rhombohedral Nb$_2$CSe$_2$ (R$\bar{3}$m) by r2SCAN+rVV10 -> main component V$_{zz}$ of the EFG tensor at Se -8.61 ×10²¹ V/m², electric field gradient asymmetry η at the selenium nucleus 0.00
Bi2GeO5 (Pnma) by r2SCAN -> calculated bandgap 2.87 eV [expt.: Bi2GeO5 (orthorhombic, Cmc21): optical gap = 3.35 eV (powder, nanostructure, from absorption edge near 370 nm, nanosheet microflowers, UV-vis diffuse reflectance)]
Ba2ScPd4Sb3 (P-4m2) by r2SCAN -> minimum Pd–Sb interatomic distance 2.71 Å, minimum Sc–Pd interatomic distance 2.74 Å, minimum Ba–Pd interatomic distance 3.52 Å
Y4GaSbS9 (Aea2) by r2SCAN -> average QTAIM atomic volume of Y 14.6 Å³, average QTAIM atomic volume of Ga 12.0 Å³, average QTAIM atomic volume of Sb 21.8 Å³, average QTAIM atomic volume of S 26.6 Å³